Computed values

Crystal & Symmetry & Functional & Imaginary part of the interband dielectric function at 0.5 eV & Imaginary part of the interband dielectric function at 0.75 eV & Imaginary part of the interband dielectric function at 1 eV & Imaginary part of the interband dielectric function at 1.25 eV & Imaginary part of the interband dielectric function at 1.5 eV & Imaginary part of the interband dielectric function at 2 eV \\
\hline
Ti$_4$ZnC$_2$Bi & P-6m2 & r2SCAN & 87 & 66 & 37 & 25 & 24 & 17 \\